r²SCAN run on As-for-Si substitution at the Σ5 (310)[001] STGB of fluorite CoSi2, Si-site substitution, d = 1.9 Å from the GB plane, GB area per solute 0.89 nm² (remark: not checked against measurements) finished: segregation energy relative to a substitutional site in bulk CoSi2 (negative = favorable segregation) = -0.26 eV
GGA-PBEsol run on Co_Al substitution at the Σ3 (111)[1-10] STGB in CsCl-type RuAl, boundary loaded with 1.62 solute atoms per nm² (remark: not checked against measurements) finished: segregation energy at the most favorable site relative to the corresponding bulk RuAl site, negative if segregating = -0.24 eV
r²SCAN run on monoclinic Ga2O3, Au interstitial defect (Au_{i}), at the global minimum of its migration energy profile (remark: not checked against measurements) finished: lowest of the three principal elastic dipole components, charge +1, Fermi level pinned to the VBM (positive = lattice dilation) = 15.8 eV, second-largest principal value of the elastic dipole tensor Pij at q = +1 with the Fermi level at the valence band edge (positive sign for expansion) = 22.4 eV, maximum eigenvalue of the elastic dipole tensor Pij for q = +1 and EF = E_VBM (positive = expansive) = 25.5 eV
ωB97M-V//ωB97X-D3(BJ) run on gaseous InH(NMe3), name: hydrido(trimethylamine)indium (remark: not checked against measurements; the ion is at best metastable) finished: vertical electron detachment energy of the weakly bound anionic fragment complex = 0.32 eV
harmonic transition-state theory on RPBE//rev-vdW-DF2 run on dissociation of adsorbed H2O into adsorbed OH and H on O-precovered Rh(111) (7.9 O atoms per nm²), periodic surface cell of 1.01 square nanometres (remark: the layer rearranges into a higher form than its reference, and a lower one may exist; the barrier may be too high, as the path starts above the reactants' lowest state; the search may have missed a lower arrangement of the layer) finished: log10 of the rate constant of the forward reaction in s⁻¹ at 200 °C = -7.6, log10 of the rate constant of the forward reaction in s⁻¹ at 300 °C = -4.0, log10 of the rate constant of the forward reaction in s⁻¹ at 400 °C = -1.5, log10(k_rev/s⁻¹) at 300 °C, per site at unit coverages = 6.3
r2SCAN+rVV10 run on pseudomorphic Pd on Au(100), 2 monolayers finished: work function = 5.10 eV, minimum first-layer–substrate Au distance = 2.80 angstrom, atoms-in-molecules (AIM) charge per atom of the first layer = 0.06 e, magnitude of the Hirshfeld spin population N↑ − N↓ per atom in the top layer = 0.28 μ_B, top-layer d-band center, εd − EF = -1.58 eV
RPBE//rev-vdW-DF2 run on elementary step TaF5* + * → TaF4* + F* on Al3Ta(110) with Al termination finished: barrier height from the adsorbed reactant to the transition state = 0.07 eV, TS energy vs. gas-phase reactant = -0.81 eV
optB88-vdW//rev-vdW-DF2 run on Mo(321) with adsorbed AlCl (remark: the same calculation in rev-vdW-DF2 missed its lab check) finished: ΔE_ads (negative for stable adsorption) = -3.48 eV, formation energy E_f with respect to solid aluminum and gaseous HCl and H2 = -3.28 eV